DFT results

1. Ti4MoWCr6 intermetallic (#139): MACE-MPA-0 (machine-learned potential) bulk modulus 187 GPa
2. TaFe2Pt intermetallic (#119), cobalt-for-iron substitution (Co_Fe) (site 1 of 2), 1 of 18 replaced: r2SCAN electronic density of states near the Fermi level (within about 0.4 eV) 0.608 states/eV per atom, spin polarization near the Fermi level -50.18 %, total magnetization of the cell 36.76 μ_B, maximum spin magnetic moment on a single atom 2.586 μ_B
3. platinum antimonide (Pt8Sb) (#139): r2SCAN+rVV10+SOC electronic density of states near the Fermi level (within about 0.4 eV) 0.895 states/eV per atom
4. nickel fluoride (NiF3), (11-20)-oriented film, thickness ≈ 10 Å, Br substituted for the outermost F: HSE06 total magnetic moment per atom 0.38 μB per atom
5. wurtzite-stannite Ag2HgSnSe4, bismuth-for-silver substitution (Bi_Ag), 1 of 8 replaced: PET-OMat-S (machine-learned potential) energy of substitution 0.71 eV
6. Sc5Pd2Au intermetallic (#140), neutral scandium vacancy (V_Sc) (12-fold site), 32-atom supercell: r2SCAN electronic density of states near the Fermi level (within about 0.4 eV) 1.033 states/eV per atom
7. MoIr2 intermetallic (#62): r2SCAN cell parameter a 4.781 Å, unit cell dimension b 4.376 Å, c-axis lattice parameter 8.334 Å
8. beryllium mercury zinc telluride (Be2HgZnTe4) (#156): HSE06 electron band mass 0.16 m_e
9. Ti3NbC2N2 (Pm): PBEsol+DMFT maximum long-time d-shell magnetic moment in the paramagnetic phase 0.111 μ_B, highest instantaneous on-site magnetic moment of the d electrons 1.639 μ_B
10. Al2SiSe (#122), (110) surface, slab thickness = 6.0 Å: LDA (remark: doubtful: it includes the strain energy of another functional's geometry) surface energy σ 0.86 J/m2
11. Co5NiCu2 (Pmm2): PBEsol cell parameter a 2.474 Å, unit cell dimension b 8.078 Å, c-axis lattice parameter 4.250 Å
12. PtAg3 (Pm-3m), Fe substituting for Ag, 16.7% Fe: PBEsol electronic density of states near the Fermi level (within about 0.4 eV) 0.575 states/eV per atom, spin polarization near the Fermi level -55.27 %, total magnetization of the cell 3.746 μ_B, maximum spin magnetic moment on a single atom 3.237 μ_B
13. InSb3Se6 (#11), (010) surface, slab thickness = 6.1 Å: r2SCAN (remark: doubtful: it includes the strain energy of another functional's geometry) surface energy σ 0.42 J/m2
14. Ca4Pd2N (I4/mmm), neutral N interstitial, 35-atom cell: r2SCAN maximum host-atom displacement 1.032 Å
15. Pt5Ag6, (100) film, about 9 Å thick ({211} on the underlying cubic axes): PBEsol E_vac − E_F 5.36 eV
16. Co3CuN (Pm-3m), C substituting for N, 1 in 8: PBEsol energy of substitution 0.85 eV